Simulation summary

r2SCAN+rVV10 predicts that wurtzite ZnSe (space group No. 186) has a heat of formation of -0.82 eV per atom. Experiment gives ZnSe (F-43m) a formation enthalpy of -38 kcal/mol (298 K).
r2SCAN predicts that B2 VRu (space group No. 221) has a heat of formation of -0.31 eV per atom.